Simulation summary

| formula | space group | case | method | remark | vertical photoluminescence energy for electron capture at charge +2 [eV] | vertical optical transition energy for electron ionization at q = +1 [eV] | vertical emission energy for recombination of a valence band hole with the defect in charge state +1 [eV] | vertical photoionization energy for hole emission from charge state +2 [eV] |
|---|---|---|---|---|---|---|---|---|
| InGaZnO4 (indium gallium zinc oxide) | No. 10 | V_O-Sn_In complex, with its cations ordered, on the In site with 6 O neighbours at a mean 2.19 Å and the O site with 3 In + 1 Zn neighbours at a mean 2.12 Å, net spin 1 μB at charge +2 and 0 μB at charge +1 | HISS | one charge is never the lowest (negative U); the pair isn't bound at some charges; such values missed their lab check | 0.37 | 2.66 | 1.39 | 3.67 |